Simulation summary

gas-phase reaction CH3CH2OH + Si(NH2)4 → NH3 + Si(NH2)3(OCH2CH3), second reactant: a molecular model of an amino group; surface modeled: silicon nitride | transition-state theory with Eckart tunneling on PW6B95-D3(BJ)//ωB97X-D3(BJ) (remark: not checked against measurements) | log10 k at 100 °C (high-pressure limit, k in cm³ molecule⁻¹ s⁻¹): -23.8 | log10 k at 200 °C (high-pressure limit, k in cm³ molecule⁻¹ s⁻¹): -22.0 | log10 k at 300 °C (high-pressure limit, k in cm³ molecule⁻¹ s⁻¹): -20.7 | log10 k at 400 °C (high-pressure limit, k in cm³ molecule⁻¹ s⁻¹): -19.8
reaction of Al(CH3)3 with HCl to form Al(CH3)2Cl and CH4 in the gas phase | transition-state theory with Eckart tunneling on PW6B95-D3(BJ)//ωB97X-D3(BJ) (remark: the same calculation in ωB97M-V missed its lab check on rates; overstated, as the saddle lies below the reactants) | log10 k at 100 °C (high-pressure limit, k in cm³ molecule⁻¹ s⁻¹): -12.6 | log10 k at 200 °C (high-pressure limit, k in cm³ molecule⁻¹ s⁻¹): -12.6 | log10 k at 300 °C (high-pressure limit, k in cm³ molecule⁻¹ s⁻¹): -12.6 | log10 k at 400 °C (high-pressure limit, k in cm³ molecule⁻¹ s⁻¹): -12.6
gas-phase reaction MoCl5 + SiF(OSiH3)3 → MoCl4F + SiCl(OSiH3)3, second reactant: a molecular model of a fluoride; surface modeled: silica | transition-state theory with Eckart tunneling on r2SCAN-D4//ωB97X-D3(BJ) (remark: not checked against measurements) | log10 k at 100 °C (high-pressure limit, k in cm³ molecule⁻¹ s⁻¹): -28.1 | log10 k at 200 °C (high-pressure limit, k in cm³ molecule⁻¹ s⁻¹): -25.6 | log10 k at 300 °C (high-pressure limit, k in cm³ molecule⁻¹ s⁻¹): -24.0 | log10 k at 400 °C (high-pressure limit, k in cm³ molecule⁻¹ s⁻¹): -22.9
the gas-phase addition Ta((CH3)3CN)(N(CH3)2)3 + H2O → Ta((CH3)3CNH)(N(CH3)2)3(OH) | transition-state theory with Eckart tunneling on PBE0-D3(BJ)//ωB97X-D3(BJ) (remark: not checked against measurements; may be far slower at low pressure) | log10 k at 100 °C (high-pressure limit, k in cm³ molecule⁻¹ s⁻¹): -14.9 | log10 k at 200 °C (high-pressure limit, k in cm³ molecule⁻¹ s⁻¹): -14.6 | log10 k at 300 °C (high-pressure limit, k in cm³ molecule⁻¹ s⁻¹): -14.3 | log10 k at 400 °C (high-pressure limit, k in cm³ molecule⁻¹ s⁻¹): -14.1
gas-phase ligand-exchange reaction SiBr4 + Si2H6 → SiHBr3 + SiH3SiH2Br | transition-state theory with Eckart tunneling on PW6B95-D3(BJ)//ωB97X-D3(BJ) (remark: not checked against measurements) | log10 k at 100 °C (high-pressure limit, k in cm³ molecule⁻¹ s⁻¹): -36.6 | log10 k at 200 °C (high-pressure limit, k in cm³ molecule⁻¹ s⁻¹): -31.9 | log10 k at 300 °C (high-pressure limit, k in cm³ molecule⁻¹ s⁻¹): -28.7 | log10 k at 400 °C (high-pressure limit, k in cm³ molecule⁻¹ s⁻¹): -26.5
reaction of GeH4 with HCl to form GeH3Cl and H2 in the gas phase | transition-state theory with Eckart tunneling on CCSD(T)//ωB97X-D3(BJ) (remark: the same calculation in ωB97M-V missed its lab check on rates; its basis overbinds saddles with such heavy atoms, so the barrier is probably too low) | log10 k at 100 °C (high-pressure limit, k in cm³ molecule⁻¹ s⁻¹): -37.1 | log10 k at 200 °C (high-pressure limit, k in cm³ molecule⁻¹ s⁻¹): -31.7 | log10 k at 300 °C (high-pressure limit, k in cm³ molecule⁻¹ s⁻¹): -28.1 | log10 k at 400 °C (high-pressure limit, k in cm³ molecule⁻¹ s⁻¹): -25.6
the gas-phase reaction Si(CH3)3(N(CH3)2) + SiH3OH → Si(CH3)3(OSiH3) + HN(CH3)2, second reactant: a molecular model of a lone silanol, in its smallest model; surface modeled: silica | transition-state theory with Eckart tunneling on PBE0-D3(BJ)//ωB97X-D3(BJ) (remark: not checked against measurements) | log10 k at 100 °C (high-pressure limit, k in cm³ molecule⁻¹ s⁻¹): -21.6 | log10 k at 200 °C (high-pressure limit, k in cm³ molecule⁻¹ s⁻¹): -20.4 | log10 k at 300 °C (high-pressure limit, k in cm³ molecule⁻¹ s⁻¹): -19.6 | log10 k at 400 °C (high-pressure limit, k in cm³ molecule⁻¹ s⁻¹): -19.0
gas-phase reaction MoCl5 + Si(NH2)(OSiH3)3 → Mo(NH2)Cl4 + SiCl(OSiH3)3, second reactant: a molecular model of an amino group on oxide; surface modeled: silicon oxynitride | transition-state theory with Eckart tunneling on PBE0-D3(BJ)//ωB97X-D3(BJ) (remark: not checked against measurements; overstated, as the saddle lies below the reactants) | log10 k at 100 °C (high-pressure limit, k in cm³ molecule⁻¹ s⁻¹): -18.2 | log10 k at 200 °C (high-pressure limit, k in cm³ molecule⁻¹ s⁻¹): -18.0 | log10 k at 300 °C (high-pressure limit, k in cm³ molecule⁻¹ s⁻¹): -17.9 | log10 k at 400 °C (high-pressure limit, k in cm³ molecule⁻¹ s⁻¹): -17.8
the gas-phase reaction HfI4 + Si(NH2)3 → HfI3 + SiI(NH2)3, second reactant: a molecular model of a K centre, which is a threefold Si with an unpaired electron; surface modeled: silicon nitride | transition-state theory with Eckart tunneling on ωB97M-V//ωB97X-D3(BJ) (remark: not checked against measurements; in ωB97M-V at 300 °C it's limited by collisions, so only an upper bound; the pair has a much lower bound form, so the molecule may stay on the site instead; another of the model's groups binds in the highest saddle, which may lie too low; overstated, as the saddle lies below the reactants; the pair may be trapped as a complex; strong spin-orbit coupling is left out) | log10 k at 100 °C (high-pressure limit, k in cm³ molecule⁻¹ s⁻¹): -9.6 | log10 k at 200 °C (high-pressure limit, k in cm³ molecule⁻¹ s⁻¹): -9.5 | log10 k at 300 °C (high-pressure limit, k in cm³ molecule⁻¹ s⁻¹): -9.5 | log10 k at 400 °C (high-pressure limit, k in cm³ molecule⁻¹ s⁻¹): -9.5
reaction of WO2Cl2 with N2H4 to form WO2(NH2NH)Cl and HCl in the gas phase | transition-state theory with Eckart tunneling on ωB97M-V//ωB97X-D3(BJ) (remark: this method missed its lab check on rates) | log10 k at 100 °C (high-pressure limit, k in cm³ molecule⁻¹ s⁻¹): -16.7 | log10 k at 200 °C (high-pressure limit, k in cm³ molecule⁻¹ s⁻¹): -16.2 | log10 k at 300 °C (high-pressure limit, k in cm³ molecule⁻¹ s⁻¹): -15.9 | log10 k at 400 °C (high-pressure limit, k in cm³ molecule⁻¹ s⁻¹): -15.7
Ru(CO)3 + NH3 → RuH(NH2)(CO)3 (gas phase, oxidative addition) | transition-state theory with Eckart tunneling on ωB97M-V//ωB97X-D3(BJ) (remark: this method missed its lab check on rates; overstated, as the saddle lies below the reactants; may be far slower at low pressure) | log10 k at 100 °C (high-pressure limit, k in cm³ molecule⁻¹ s⁻¹): -10.8 | log10 k at 200 °C (high-pressure limit, k in cm³ molecule⁻¹ s⁻¹): -11.4 | log10 k at 300 °C (high-pressure limit, k in cm³ molecule⁻¹ s⁻¹): -11.8 | log10 k at 400 °C (high-pressure limit, k in cm³ molecule⁻¹ s⁻¹): -12.1
formation of WO2Cl and CH3Cl from WO2Cl2 and CH3 via gas-phase abstraction | transition-state theory with Eckart tunneling on r2SCAN-D4//ωB97X-D3(BJ) (remark: not checked against measurements; strong spin-orbit coupling is left out) | log10 k at 100 °C (high-pressure limit, k in cm³ molecule⁻¹ s⁻¹): -24.9 | log10 k at 200 °C (high-pressure limit, k in cm³ molecule⁻¹ s⁻¹): -21.4 | log10 k at 300 °C (high-pressure limit, k in cm³ molecule⁻¹ s⁻¹): -19.2 | log10 k at 400 °C (high-pressure limit, k in cm³ molecule⁻¹ s⁻¹): -17.6
the gas-phase silylation SnCl2 + Si2H6 → Sn(SiH3)Cl + SiH3Cl | transition-state theory with Eckart tunneling on r2SCAN-D4//ωB97X-D3(BJ) (remark: not checked against measurements) | log10 k at 100 °C (high-pressure limit, k in cm³ molecule⁻¹ s⁻¹): -29.9 | log10 k at 200 °C (high-pressure limit, k in cm³ molecule⁻¹ s⁻¹): -26.7 | log10 k at 300 °C (high-pressure limit, k in cm³ molecule⁻¹ s⁻¹): -24.5 | log10 k at 400 °C (high-pressure limit, k in cm³ molecule⁻¹ s⁻¹): -23.0
formation of WCl4 and CH3Cl from WCl5 and CH3 via gas-phase abstraction | transition-state theory with Eckart tunneling on ωB97M-V//ωB97X-D3(BJ) (remark: not checked against measurements; strong spin-orbit coupling is left out) | log10 k at 100 °C (high-pressure limit, k in cm³ molecule⁻¹ s⁻¹): -14.1 | log10 k at 200 °C (high-pressure limit, k in cm³ molecule⁻¹ s⁻¹): -13.6 | log10 k at 300 °C (high-pressure limit, k in cm³ molecule⁻¹ s⁻¹): -13.3 | log10 k at 400 °C (high-pressure limit, k in cm³ molecule⁻¹ s⁻¹): -13.1
gas-phase protolysis IrCp(CO)2 + HCl → IrCl(CO)2 + CpH | transition-state theory with Eckart tunneling on PBE0-D3(BJ)//ωB97X-D3(BJ) (remark: the same calculation in ωB97M-V missed its lab check on rates; a lower saddle may exist) | log10 k at 100 °C (high-pressure limit, k in cm³ molecule⁻¹ s⁻¹): -30.5 | log10 k at 200 °C (high-pressure limit, k in cm³ molecule⁻¹ s⁻¹): -26.9 | log10 k at 300 °C (high-pressure limit, k in cm³ molecule⁻¹ s⁻¹): -24.5 | log10 k at 400 °C (high-pressure limit, k in cm³ molecule⁻¹ s⁻¹): -22.9
homogeneous gas-phase silylation step In(CH3)3 + SiHCl3 → In(SiCl3)(CH3)2 + CH4 | transition-state theory with Eckart tunneling on r2SCAN-D4//ωB97X-D3(BJ) (remark: not checked against measurements) | log10 k at 100 °C (high-pressure limit, k in cm³ molecule⁻¹ s⁻¹): -29.2 | log10 k at 200 °C (high-pressure limit, k in cm³ molecule⁻¹ s⁻¹): -26.3 | log10 k at 300 °C (high-pressure limit, k in cm³ molecule⁻¹ s⁻¹): -24.3 | log10 k at 400 °C (high-pressure limit, k in cm³ molecule⁻¹ s⁻¹): -22.9
gas-phase ligand-exchange reaction Co(CH2CHCH2)(CO)3 + SiH2Cl2 → CoH(CO)3 + SiHCl2CH2CHCH2 | transition-state theory with Eckart tunneling on r2SCAN-D4//ωB97X-D3(BJ) (remark: not checked against measurements; part of the path wasn't followed, so the barrier may be higher) | log10 k at 100 °C (high-pressure limit, k in cm³ molecule⁻¹ s⁻¹): -31.3 | log10 k at 200 °C (high-pressure limit, k in cm³ molecule⁻¹ s⁻¹): -27.8 | log10 k at 300 °C (high-pressure limit, k in cm³ molecule⁻¹ s⁻¹): -25.6 | log10 k at 400 °C (high-pressure limit, k in cm³ molecule⁻¹ s⁻¹): -24.0
abstraction Hf(CH3O)4(g) + H(g) → Hf(CH3O)3(HCHO)(g) + H2(g) | transition-state theory with Eckart tunneling on r2SCAN-D4//ωB97X-D3(BJ) (remark: not checked against measurements) | log10 k at 100 °C (high-pressure limit, k in cm³ molecule⁻¹ s⁻¹): -9.0 | log10 k at 200 °C (high-pressure limit, k in cm³ molecule⁻¹ s⁻¹): -9.0 | log10 k at 300 °C (high-pressure limit, k in cm³ molecule⁻¹ s⁻¹): -9.0 | log10 k at 400 °C (high-pressure limit, k in cm³ molecule⁻¹ s⁻¹): -9.0
gas-phase reaction HN(CH3)2 + Si(OH)3(Si(OH)3) → SiH(OH)3 + Si(OH)3(N(CH3)2), second reactant: a molecular model of an oxygen vacancy, which is an Si-Si bond; surface modeled: silica | transition-state theory with Eckart tunneling on ωB97M-V//ωB97X-D3(BJ) (remark: not checked against measurements) | log10 k at 100 °C (high-pressure limit, k in cm³ molecule⁻¹ s⁻¹): -23.3 | log10 k at 200 °C (high-pressure limit, k in cm³ molecule⁻¹ s⁻¹): -21.8 | log10 k at 300 °C (high-pressure limit, k in cm³ molecule⁻¹ s⁻¹): -20.7 | log10 k at 400 °C (high-pressure limit, k in cm³ molecule⁻¹ s⁻¹): -20.0
the gas-phase reaction Hf(N(CH3)2)3Cp + HOSiH2OSiH2OH → Hf(OSiH2OSiH2OH)(N(CH3)2)2Cp + HN(CH3)2, second reactant: a molecular model of a pair of neighbouring silanols; surface modeled: silica | transition-state theory with Eckart tunneling on PW6B95-D3(BJ)//ωB97X-D3(BJ) (remark: not checked against measurements; a proton relay through the neighboring OH wasn't searched, and can be far lower; overstated, as the saddle lies below the reactants) | log10 k at 100 °C (high-pressure limit, k in cm³ molecule⁻¹ s⁻¹): -12.1 | log10 k at 200 °C (high-pressure limit, k in cm³ molecule⁻¹ s⁻¹): -13.5 | log10 k at 300 °C (high-pressure limit, k in cm³ molecule⁻¹ s⁻¹): -14.3 | log10 k at 400 °C (high-pressure limit, k in cm³ molecule⁻¹ s⁻¹): -14.9
gas-phase ligand-exchange reaction Si(OCH3)4 + Si2H6 → SiH(OCH3)3 + CH3OSiH2SiH3 | transition-state theory with Eckart tunneling on PW6B95-D3(BJ)//ωB97X-D3(BJ) (remark: not checked against measurements) | log10 k at 100 °C (high-pressure limit, k in cm³ molecule⁻¹ s⁻¹): -29.8 | log10 k at 200 °C (high-pressure limit, k in cm³ molecule⁻¹ s⁻¹): -26.7 | log10 k at 300 °C (high-pressure limit, k in cm³ molecule⁻¹ s⁻¹): -24.7 | log10 k at 400 °C (high-pressure limit, k in cm³ molecule⁻¹ s⁻¹): -23.2
gas-phase reaction HfCpCl3 + Si(OH)2(OSiH3)2 → Hf(OSi(OH)(OSiH3)2)Cl3 + CpH, second reactant: a molecular model of a geminal silanol; surface modeled: silica | transition-state theory with Eckart tunneling on ωB97M-V//ωB97X-D3(BJ) (remark: not checked against measurements; another of the model's groups binds in the highest saddle, which may lie too low; part of the path wasn't followed, so the barrier may be higher) | log10 k at 100 °C (high-pressure limit, k in cm³ molecule⁻¹ s⁻¹): -23.7 | log10 k at 200 °C (high-pressure limit, k in cm³ molecule⁻¹ s⁻¹): -22.6 | log10 k at 300 °C (high-pressure limit, k in cm³ molecule⁻¹ s⁻¹): -21.8 | log10 k at 400 °C (high-pressure limit, k in cm³ molecule⁻¹ s⁻¹): -21.1
gas-phase reaction Si(CH3)3(N(CH3)2) + Si(OH)(CH3)(OSiH3)2 → Si(CH3)(OSiH3)2(OSi(CH3)3) + HN(CH3)2, second reactant: a molecular model of a silanol beside a methyl; surface modeled: a low-k organosilicate | transition-state theory with Eckart tunneling on PBE0-D3(BJ)//ωB97X-D3(BJ) (remark: not checked against measurements; part of the path wasn't followed, so the barrier may be higher) | log10 k at 100 °C (high-pressure limit, k in cm³ molecule⁻¹ s⁻¹): -21.6 | log10 k at 200 °C (high-pressure limit, k in cm³ molecule⁻¹ s⁻¹): -20.8 | log10 k at 300 °C (high-pressure limit, k in cm³ molecule⁻¹ s⁻¹): -20.3 | log10 k at 400 °C (high-pressure limit, k in cm³ molecule⁻¹ s⁻¹): -19.9
gas-phase oxidative addition Ir(C2H4)(acac) + H2O → IrH(C2H4)(acac)(OH), acac: acetylacetonate | transition-state theory with Eckart tunneling on PBE0-D3(BJ)//ωB97X-D3(BJ) (remark: the same calculation in ωB97M-V missed its lab check on rates; overstated, as the saddle lies below the reactants; may be far slower at low pressure) | log10 k at 100 °C (high-pressure limit, k in cm³ molecule⁻¹ s⁻¹): -9.3 | log10 k at 200 °C (high-pressure limit, k in cm³ molecule⁻¹ s⁻¹): -9.4 | log10 k at 300 °C (high-pressure limit, k in cm³ molecule⁻¹ s⁻¹): -9.8 | log10 k at 400 °C (high-pressure limit, k in cm³ molecule⁻¹ s⁻¹): -10.2
formation of MoOF3 and SiCl3F from MoOF4 and SiCl3 via gas-phase abstraction | transition-state theory with Eckart tunneling on PW6B95-D3(BJ)//ωB97X-D3(BJ) (remark: not checked against measurements; part of the path wasn't followed, so the barrier may be higher; overstated, as the saddle lies below the reactants) | log10 k at 100 °C (high-pressure limit, k in cm³ molecule⁻¹ s⁻¹): -11.7 | log10 k at 200 °C (high-pressure limit, k in cm³ molecule⁻¹ s⁻¹): -12.4 | log10 k at 300 °C (high-pressure limit, k in cm³ molecule⁻¹ s⁻¹): -12.8 | log10 k at 400 °C (high-pressure limit, k in cm³ molecule⁻¹ s⁻¹): -13.1
gas-phase reaction between MoOCl4 and CH3OH yielding the addition product Mo(CH3O)(OH)Cl4 | transition-state theory with Eckart tunneling on PBE0-D3(BJ)//ωB97X-D3(BJ) (ωB97X-V for some structures) (remark: not checked against measurements; may be far slower at low pressure) | log10 k at 100 °C (high-pressure limit, k in cm³ molecule⁻¹ s⁻¹): -26.0 | log10 k at 200 °C (high-pressure limit, k in cm³ molecule⁻¹ s⁻¹): -23.6 | log10 k at 300 °C (high-pressure limit, k in cm³ molecule⁻¹ s⁻¹): -22.0 | log10 k at 400 °C (high-pressure limit, k in cm³ molecule⁻¹ s⁻¹): -20.9
formation of CoCl and SiH3Cl from CoCl2 and SiH3 via gas-phase abstraction | transition-state theory with Eckart tunneling on CCSD(T)//ωB97X-D3(BJ) (remark: not checked against measurements; in ωB97M-V at 300 °C it's limited by collisions, so only an upper bound; part of the path wasn't followed, so the barrier may be higher; overstated, as the saddle lies below the reactants; its basis overbinds saddles with such heavy atoms, so the barrier is probably too low) | log10 k at 100 °C (high-pressure limit, k in cm³ molecule⁻¹ s⁻¹): -9.4 | log10 k at 200 °C (high-pressure limit, k in cm³ molecule⁻¹ s⁻¹): -9.3 | log10 k at 300 °C (high-pressure limit, k in cm³ molecule⁻¹ s⁻¹): -9.3 | log10 k at 400 °C (high-pressure limit, k in cm³ molecule⁻¹ s⁻¹): -9.2
gas-phase reaction Hf(CH3O)(MeCp)2(CH3) + SiH3OH → Hf(OSiH3)(CH3O)(MeCp)2 + CH4, second reactant: a molecular model of a lone silanol, in its smallest model; surface modeled: silica | transition-state theory with Eckart tunneling on PW6B95-D3(BJ)//ωB97X-D3(BJ) (remark: not checked against measurements) | log10 k at 100 °C (high-pressure limit, k in cm³ molecule⁻¹ s⁻¹): -19.6 | log10 k at 200 °C (high-pressure limit, k in cm³ molecule⁻¹ s⁻¹): -19.0 | log10 k at 300 °C (high-pressure limit, k in cm³ molecule⁻¹ s⁻¹): -18.6 | log10 k at 400 °C (high-pressure limit, k in cm³ molecule⁻¹ s⁻¹): -18.3
gas-phase reaction HF + Si(OH)(OSiH3)3 → H2O + SiF(OSiH3)3, second reactant: a molecular model of a lone silanol; surface modeled: silica | transition-state theory with Eckart tunneling on ωB97M-V//ωB97X-D3(BJ) (remark: not checked against measurements) | log10 k at 100 °C (high-pressure limit, k in cm³ molecule⁻¹ s⁻¹): -23.9 | log10 k at 200 °C (high-pressure limit, k in cm³ molecule⁻¹ s⁻¹): -21.9 | log10 k at 300 °C (high-pressure limit, k in cm³ molecule⁻¹ s⁻¹): -20.6 | log10 k at 400 °C (high-pressure limit, k in cm³ molecule⁻¹ s⁻¹): -19.6
reaction of ScBr3 with HCOOH to form Sc(HCOO)Br2 and HBr in the gas phase | transition-state theory with Eckart tunneling on ωB97M-V//ωB97X-D3(BJ) (remark: this method missed its lab check on rates; in ωB97M-V at 300 °C it's limited by collisions, so only an upper bound; overstated, as the saddle lies below the reactants) | log10 k at 100 °C (high-pressure limit, k in cm³ molecule⁻¹ s⁻¹): -9.5 | log10 k at 200 °C (high-pressure limit, k in cm³ molecule⁻¹ s⁻¹): -9.4 | log10 k at 300 °C (high-pressure limit, k in cm³ molecule⁻¹ s⁻¹): -9.5 | log10 k at 400 °C (high-pressure limit, k in cm³ molecule⁻¹ s⁻¹): -9.7
gas-phase ligand exchange Ru(C2H5)Cp(CO)2 + AlH(CH3)2 → RuHCp(CO)2 + Al(C2H5)(CH3)2 | transition-state theory with Eckart tunneling on PW6B95-D3(BJ)//ωB97X-D3(BJ) (remark: not checked against measurements) | log10 k at 100 °C (high-pressure limit, k in cm³ molecule⁻¹ s⁻¹): -29.7 | log10 k at 200 °C (high-pressure limit, k in cm³ molecule⁻¹ s⁻¹): -26.7 | log10 k at 300 °C (high-pressure limit, k in cm³ molecule⁻¹ s⁻¹): -24.7 | log10 k at 400 °C (high-pressure limit, k in cm³ molecule⁻¹ s⁻¹): -23.3
gas-phase silylation Cu(acac)2 + SiH4 → Cu(SiH3)(acac) + Hacac, Hacac: acetylacetone (enol), acac: acetylacetonate | transition-state theory with Eckart tunneling on r2SCAN-D4//ωB97X-D3(BJ) (remark: not checked against measurements) | log10 k at 100 °C (high-pressure limit, k in cm³ molecule⁻¹ s⁻¹): -29.7 | log10 k at 200 °C (high-pressure limit, k in cm³ molecule⁻¹ s⁻¹): -26.0 | log10 k at 300 °C (high-pressure limit, k in cm³ molecule⁻¹ s⁻¹): -23.6 | log10 k at 400 °C (high-pressure limit, k in cm³ molecule⁻¹ s⁻¹): -21.8